Calculated properties

HSE06 ΔSCF on r2SCAN+rVV10 geometries predicts that a surface Si atom (bonded to O and 3 Si; 1.7 Å below the surface's top heavy atom; one of 9 alike) of Si(111) with a full monolayer of OH in on-top sites (remark: an idealized termination) has a core-level Si 2p3/2 binding energy (from the vacuum level, calibrated to one measured line) of 104.55 eV and a core-level Si 2p3/2 binding-energy shift (relative to the substrate's own line) of 0.76 eV.

PBEsol ΔSCF on r2SCAN+rVV10 geometries gives a Si atom (in H7NSi3; bonded to 3 H and N) of reacted trisilylamine (split into H7NSi3 (on Al and Ni) and 2 × H (on Ni)) on pristine NiAl (110) facet (areal coverage of 1.08 per square nanometer) (remark: its lab check passed, but had no case like this; other products may be lower) a core-level Si 2p3/2 binding energy (from the Fermi level, calibrated to one measured line) of 100.95 eV.

PBEsol ΔSCF on r2SCAN+rVV10 geometries predicts that a Si atom (bonded to 2 H, and to O and Ir of the surface) of intact adsorbed SiH2 on 0.25 ML O(fcc)/Ir(111)-(2×2) (areal coverage of 0.98 per square nanometer) (remark: its lab check passed, but had no case like this; at best metastable, as a reacted form is lower; a bond of the surface opens) has a core-level Si 2p3/2 binding energy (from the Fermi level, calibrated to one measured line) of 99.52 eV.

PBEsol ΔSCF on r2SCAN+rVV10 geometries predicts that a Si atom (in C4H12NSi; bonded to N and 2 C, and to O of the surface) of the adsorbed product of the step O-H* + SiMe2(NMe2)2 → O-SiMe2(NMe2)* + HNMe2 on SiO$_{2}$ (amorphous, 4.1 surface OH per nm²) (areal coverage of 0.69 per square nanometer) (remark: its lab check passed, but had no case like this; one small patch, and a learned potential made the glass; the surface is metastable, as it has a lower form; the product may have lower forms) has a core-level Si 2p3/2 binding energy (from the vacuum level of the adsorbate-free surface, calibrated to one measured line) of 107.06 eV and a core-level Si 2p3/2 binding-energy shift (relative to the substrate's own line) of -1.53 eV.